CdHg₃Mg₄S₂Se₆ (space group Cm, No. 8) was studied in WC (remark: doubtful: it includes the strain energy of another functional's geometry), where its excess enthalpy over a mechanical mixture of P3m1 Cd₂Mg₂SSe₃ and P3m1 Hg₂Mg₂SSe₃ equals -1.058 meV atom⁻¹.